Simulation summary

compound; space group; functional; energy of mixing from HfCoNiIn and ZrCoNiIn in the F-43m structure [meV/atom]
tetragonal In₂Ni₂Co₂ZrHf; P4̄m2; SevenNet-l3i5 (machine-learned potential); -0.688